Simulation summary

InGaAl2O6 (indium gallium aluminum oxide) (Cm) by PBE (remark: doubtful: it includes the strain energy of another functional's geometry) -> ΔE_mix vs. C2/m GaAlO3 and C2/m InAlO3 48.27 meV atom⁻¹